Calculated properties

When orthorhombic Ti5B6 [Cmmm, No. 65] is calculated with DFT (r2SCAN), the energy of formation is -1.0 eV per atom. When the (102) surface of Ru4Si3 [Pnma] is calculated with DFT (r2SCAN), the surface energy is 2.3 J/m².